tetragonal CuGaS2 in P4/mmm, neutral sulfur-on-copper antisite, 32 atoms per supercell by PBEsol+D3(BJ) -> DOS near EF (about ±0.4 eV) 0.325 states/eV per atom
tetragonal FeCoB2 in I-4m2, cobalt-site copper, 12.5% Cu-doped by r2SCAN -> DOS near EF (about ±0.4 eV) 0.410 states/eV per atom, spin polarisation near the Fermi level -31.36 %, total spin magnetic moment of the cell 12.55 Bohr magnetons, highest spin magnetic moment among all atomic sites 1.832 Bohr magnetons
monoclinic MgSn2O3 in P21/m, magnesium-site antimony, 1-in-4 replacement by MACE-MPA-0+D3(BJ) (machine-learned potential) -> ΔE_sub 2.4 eV
cubic Mn3MgC in Pm-3m by PET-OMat-S (machine-learned potential) -> isotropic shear modulus μ (Hill approximation) 67.88 GPa, Young's modulus (Voigt–Reuss–Hill average) 171.5 GPa, elastic stiffness coefficient c11 231.0 GPa, elastic stiffness coefficient c12 65.40 GPa, elastic stiffness coefficient c44 59.42 GPa, VRH Poisson's ratio 0.263
tetragonal YSc3InN5 in I4mm by PBEsol (remark: doubtful: the gap is so narrow that the bands may be crossed or inverted) -> calculated minimum direct band gap 0.098 eV
1T-Nb2CS2 in P-3m1, 2D form, 3-layer-thick film by PBE+D3(BJ) -> calculated energy band gap 0.0 eV; vs lab value: bulk Nb2CS2 (MXene): band gap 0 eV (a metal, no gap)
trigonal TaNbC in P3m1 by PBE -> lowest q = 0 optical phonon frequency ν_opt (minus sign if imaginary) 145.1 1/cm
tetragonal BaAl4 in I4/mmm, (1 0 0) facet, 6.8 Å slab by PBEsol -> work function 3.7 eV
tetragonal LaPd2Ge2 in I4/mmm, (1 0 0) facet, 4.3 Å slab by PBE (remark: doubtful: it includes the strain energy of another functional's geometry) -> surface energy 1.2 J m-2
Ge4SSe2Te in R3m, neutral Ge vacancy (site 4 of 4), 32-atom cell, from the pure elements by PET-OMAD-S (machine-learned potential) -> E_form 0.2 eV
Zr2CS MAX phase in P63/mmc by r²SCAN+rVV10 -> DOS near EF (about ±0.2 eV) 0.196 states/eV per atom
cubic NaLi3H4 in Pm-3m by LDA (remark: doubtful: it includes the strain energy of another functional's geometry) -> mixing energy relative to NaH and LiH in the Fm-3m structure 59.59 meV per atom
tetragonal SnSiO4 in I-4, oxygen-site fluorine, 5% F-doped by PBE -> total spin magnetic moment of the cell 1 Bohr magnetons, highest spin magnetic moment among all atomic sites 0.692 Bohr magnetons
tetragonal SrNi2Ge2 in I4/mmm, (1 0 1) facet, 7.7 Å slab by PBEsol -> DOS near EF (about ±0.2 eV) 0.632 states/eV per atom
Ge2CO2 in I-4m2, sheet, 1 layer by PBEsol+D3(BJ) -> calculated minimum direct band gap 1.716 eV
hexagonal Na3Bi in P63/mmc, (0001) surface, 14.4 Å film by PBEsol -> surface energy 0.3 J m-2
rhombohedral RuCuAl4 in R-3m, aluminum-site lead (next to 1 Cu and 3 Ru), 1-in-16 replacement by PBEsol (remark: doubtful: the average over energy may be far from the value at the Fermi level itself, and can even change the other way) -> DOS near EF (about ±0.4 eV) 0.381 states/eV per atom
Al4P2AsSb in Cm, (010) surface, 4.1 Å film by PET-OMat-S (machine-learned potential) -> surface energy 0.5 J m-2
trigonal Ga2AlPAs2 in P3m1 by PBEsol -> unit cell dimension a 3.957 Å, c-axis length 9.690 Å, crystal density 4.389 g/cm³, mean nearest-neighbor separation 2.406 Å, minimum interatomic distance 2.366 Å
orthorhombic HfW in Cmmm, (1 0 0) facet, 8.3 Å slab by PBEsol (remark: doubtful: it includes the strain energy of another functional's geometry) -> surface energy 2.4 J m-2
chalcopyrite AgGaSe2, (1 1 0) facet, 6.3 Å slab by HSE06 -> IP 6.4 eV
monoclinic In3GaTe4 in Pm, 2D form, 2-layer-thick film by PBE+D3(BJ) -> energy of cleavage 0.3 J m-2
Al2CTe, (11-20)-oriented film, slab thickness of about 7 Å, indexed in the ordered cell, Te atoms nearest the surface replaced with Se by WC -> IP 5.0 eV
tetragonal Al2SbP in P-4m2 by r2SCAN -> electron effective mass 0.27 m_0
monoclinic AlBN2 in Cm, (0 1 0) facet, 8.2 Å slab by PBEsol (remark: doubtful: it includes the strain energy of another functional's geometry) -> surface energy 1.5 J m-2
IrCuAl4 in I422, neutral Cu vacancy, 24-atom cell, from the pure elements by PBE+SOC -> E_form 1.0 eV
ScCu2InO4 in P-3m1, Mg substituting for Cu, 12.5% Mg by HSEsol (remark: doubtful) -> total spin magnetic moment of the cell 0.500 Bohr magnetons, highest spin magnetic moment among all atomic sites 0.040 Bohr magnetons
rhombohedral AlInB2O6 in R-3 by PBEsol -> electron effective mass 0.61 m_0
C in Fmmm, sheet, 2 layers by r²SCAN+rVV10 -> mean nearest-neighbor separation 1.417 Å, distance between the outermost atomic planes 3.408 Å, mean interlayer distance 3.408 Å
orthorhombic Ta2NbSi6 in C222, (0 0 1) facet, 13.1 Å slab by RPBE (remark: doubtful: it includes the strain energy of another functional's geometry) -> surface energy 2.3 J m-2
cubic SrHfMoO6 in F-43m, neutral lithium interstitial, 36-atom cell, μi = μi(pure element) by PBE (remark: doubtful) -> E_form -2.5 eV
monoclinic WMoO6 in Pm, 2D form, 2-layer-thick film by HSE06@PBE -> calculated energy band gap 2.2 eV